According to DFT (LDA), RbPbF3 (space group Pnma) has a density of 6.00 g/cm³.
According to DFT (r2SCAN), ZrCd3 (space group Pm-3m) has a density of 8.44 g/cm³, an energy above competing phases of -19 meV/atom, a cohesive energy of 2.36 eV/atom and a states at Fermi level of 0.76 per eV per atom.
At the DFT (r2SCAN) level, the barium lead gallium fluoride BaPbGaF₇ (space group P1̄, no. 2) shows a density of 5.92 g/cm³, an energy above competing phases of -5 meV/atom and a cohesive energy of 4.63 eV/atom.
According to DFT (r2SCAN), the rubidium copper sulfide Rb₂Cu₉S₆ (space group Pmm2, no. 25) has a density of 4.91 g/cm³, an energy above competing phases of 20 meV/atom, a cohesive energy of 3.68 eV/atom and a states at Fermi level of 0.22 per eV per atom.
At the DFT (r2SCAN) level, intermetallic Li₂CdPb (space group F4̄3m, no. 216) shows a density of 6.69 g/cm³, an energy above competing phases of 11 meV/atom, a cohesive energy of 2.06 eV/atom and a states at Fermi level of 0.11 per eV per atom.
At the r2SCAN+rVV10 level, the barium magnesium phosphide BaMg₂P₂ (space group P3̄m1, no. 164) shows a density of 3.31 g/cm³, an energy above competing phases of -120 meV/atom and a cohesive energy of 3.72 eV/atom.
According to DFT-PBEsol, the holmium platinum copper silicide HoPtCuSi₂ (space group P4/nmm, no. 129) has a density of 9.88 g/cm³ and a states at Fermi level of 0.31 per eV per atom.
According to DFT (r2SCAN), neptunium diarsenide (space group P4/nmm, no. 129) has a density of 9.78 g/cm³, an energy above competing phases of 6 meV/atom, a cohesive energy of 4.29 eV/atom and a states at Fermi level of 0.39 per eV per atom.
According to DFT (r2SCAN), quartz (silicon(IV) oxide) (space group P3₂21, no. 154) has a density of 2.63 g/cm³ and a cohesive energy of 6.47 eV/atom. In the lab, it shows a density of 2.65 g/cm³ (β-quartz (low-temperature form, trigonal), 293 K) and a cohesive energy of 6.41 eV per atom (α-quartz).
At the DFT (r2SCAN) level, ilmenite-type lithium metatantalate shows a density of 7.01 g/cm³, an energy above competing phases of 53 meV/atom and a cohesive energy of 6.50 eV/atom. As measured, LiTaO3 (R3c) has a density of 7450 kg/m³, or 7.45 g/cm³ (single crystal, trigonal 3m).
At the DFT (r2SCAN) level, the neptunium iridium silicide NpIr₂Si₂ (space group I4/mmm, no. 139) shows a density of 13.43 g/cm³, an energy above competing phases of -120 meV/atom, a cohesive energy of 6.62 eV/atom and a states at Fermi level of 0.52 per eV per atom.
According to DFT (r2SCAN), perovskite potassium zinc trifluoride has a density of 4.05 g/cm³, an energy above competing phases of -23 meV/atom and a cohesive energy of 3.83 eV/atom. Experimentally, KZnF3 (Pm-3m) has a density of 4.02 g/cm³ (perovskite).